DFT results

HSE06 predicts that Cr_{i} in ceria (cerium(IV) oxide) [Fm-3m] (remark: a lower state may be missing; less sure for a partly filled d or f shell; r2SCAN misplaces the host's 4f levels; an unsure finite-size correction; the host's gap may be too narrow; this method missed its lab check) has a transition level above valence band (+5/+4) of 0.46 eV and a transition level below conduction band (+5/+4) of 3.17 eV.

LAK on r2SCAN geometries predicts that a Ga atom (bonded to 5 O at 1.92 to 2.06 Å) in Ga2O3 in the amorphous phase (pristine, quenched model 2) (remark: such values missed their lab check; a learned potential made the glass; the sign means little, as η is near 1) has a quadrupole coupling C_Q of ⁷¹Ga of 11.9 MHz.

r2SCAN gives an O atom (bonded to 1 In, 1 Ga and 1 Zn; 4.00 Å from the defect) at interstitial H (charge -1; as a hydroxyl; nearest metals In at 2.3 Å, In at 2.5 Å, Zn at 2.5 Å, In at 2.6 Å and In at 2.8 Å) in amorphous indium gallium zinc oxide with an atomic ratio of In:Ga:Zn = 4:2:3 (remark: such values missed their lab check; a learned potential made the glass; metals trap two of the electrons, and in HSE06 such forms are almost never as stable as charge +1) a quadrupole coupling C_Q of ¹⁷O of 4.75 MHz and a field-gradient asymmetry η of 0.77.

CCSD(T)//ωB97X-D3(BJ) gives the gas-phase dissociative electron attachment e⁻ + PH2(NEtMe) → PH(NEtMe)⁻ + H (remark: not checked against measurements) a thermochemical threshold energy at 0 K of 2.34 eV.

r2SCAN-D4//ωB97X-D3(BJ) gives gaseous RhI (name: rhodium monoiodide) (remark: not checked against measurements; includes a large, rough spin-orbit shift) a vertical ionization energy of 8.13 eV.

r2SCAN + a Boltzmann size-effect model predicts that LaPt [Cmcm] (monocrystalline with (001) top facet, current flow along [100], zero surface specularity) (remark: not checked against measurements; its bulk resistivity comes from a calculation that missed its lab check) has a square-wire resistivity at 295 K (5 nm wide) of 37.9 μΩ cm, a square-wire resistivity at 295 K (10 nm wide) of 28.2 μΩ cm and a square-wire resistivity at 295 K (20 nm wide) of 23.5 μΩ cm.

BEEF-vdW on rescaled rev-vdW-DF2 geometries gives Cu in place of one Si atom in the top plane of the Si-terminated hexagonal MoSi2(10-11) surface (remark: the same calculation in rev-vdW-DF2 missed its lab check on pure metals) a substitution energy (Cu taken from solid Cu, Si returned to solid Si) of 1.02 eV and a segregation energy (from the like site 4.5 Å deep, negative if this site is favored) of -0.16 eV.

r2SCAN+rVV10 with PBEsol's Born charges and ε∞ predicts that perovskite SrHfO3 with 2 Sc for Hf and 1 O vacancy in 8 formula units (lowest arrangement found, stress-free, space group Pm, pseudocubic axes a ≤ b ≤ c, single domain at 0 K and fixed strain) (remark: this method missed its lab check) has a lowest principal static permittivity of 22.0, a middle principal static permittivity of 26.6 and a highest principal static permittivity of 27.3.

r2SCAN+rVV10 gives polar orthorhombic (Pca21) ZrO2 with Y on 6.25% of the cation sites, Ce on 3.12% of the cation sites and compensating vacancies on 1.56% of the O sites (stress-free, one quasi-random Zr29Y2CeO63 cell, uniform polarization reversal through the tetragonal structure) a mean travel of the anions relative to the cations of 0.503 Å and an effective charge of an anion over its travel of -1.97 e.

rev-vdW-DF2//r2SCAN+rVV10 predicts that tricarbonyl(trimethylenemethane)ruthenium adsorbed on a full inhibitor layer of butylphosphonic acid (bound by BuPO3H2 → PC4H10O3* + ½ H2; 5.4 per nm²) on bare Cu(111) surface (slab cell with a surface area of 1.48 nm²) (remark: not checked against measurements) has a molecular adsorption energy (negative if bound) of -0.31 eV.

rev-vdW-DF2 predicts that the band of the Si-O stretch of OH bonded to Si (mixed with the motion of the slab's own bonds; the lower in wavenumber of 2 such; one mode per cell) on α-quartz SiO2(0001) with 9.7 geminal silanols per nm² (1.4 nm² cell) (remark: not checked against measurements; less sure, as it couples to atoms that were held) has an infrared intensity (per cell, field normal to the surface) of 410 km/mol.

r2SCAN+rVV10 predicts that a vacuum-separated ZrO2 (101) slab containing 3 cation planes and constructed from the tetragonal structure (space group P42/nmc) (planes indexed using lattice constants 3.6, 3.6, 5.2 Å, after adsorption of 4 H2O on each face of the 45 Å² cell) (remark: not checked against measurements; sensitive to the arrangement of H; the k-mesh can miss a band edge) has an ionisation energy (mean of both faces) of 5.99 eV, an electron affinity (mean of both faces) of 1.08 eV and a calculated band gap (counting any surface states) of 4.91 eV.

HSE06 on r2SCAN geometries gives an O atom (bonded to 2 In and 1 Zn; 2.91 Å from the defect) at an O vacancy holding two H (charge +2; as one H on metal and a hydroxyl; the missing O was bonded to 3 In and 1 Zn; nearest metals In at 2.0 Å, In at 2.3 Å, In at 2.4 Å, Zn at 2.4 Å and Zn at 3.0 Å) in amorphous InGaZnO4 (remark: such values missed their lab check; a learned potential made the glass) a quadrupole coupling C_Q of ¹⁷O of 5.36 MHz.

r2SCAN+rVV10 gives single Ga atom on bicrystalline freestanding monolayer h-BN, 21.8° tilt boundary, 5-7 ring structure with B-B bonds (transition-state structure for through-plane migration across the sheet) a deformation energy of the sheet of 6.84 eV.

harmonic transition-state theory on RPBE//rev-vdW-DF2 predicts that the reaction Al(N(CH3)2)2(iPr-amd)* → Al(N(CH3)2)2* + iPr-amd* on Al/Co-terminated CoAl(110) (iPr-amd: N,N'-diisopropylacetamidinate) has a log10 of the backward rate constant in s⁻¹ (300 °C, per site at unit coverages) of 5.9 and a log10 of the reaction probability per collision from the gas (300 °C) of -22.3.

rev-vdW-DF2 predicts that an ordered monolayer of the carboxylic acid C19H38O2 (R-COOH → RCOO* + ½ H2, R = octadecyl) on pristine Ir(111) (Γ = 4.49 molecules nm⁻², 2/cell) (remark: this kind of calculation missed its lab check) has a monolayer thickness (from the uncoated surface's top atom to the molecules', not counting H) of 20.8 Å.